Compound	Space group	Theory	Result
orthorhombic Sr3In2Ge	Cmcm, #63	r²SCAN+rVV10	D_calc 4.72 g/cm³; decomposition energy ΔEd (compound minus competing phases) 26 meV atom⁻¹; cohesive energy 3.15 eV/atom; total DOS at the Fermi energy 0.40 per eV per atom
HfZr2N4	Pnma	r2SCAN	D_calc 8.16 g/cm³; decomposition energy ΔEd (compound minus competing phases) 16 meV atom⁻¹; cohesive energy 7.09 eV/atom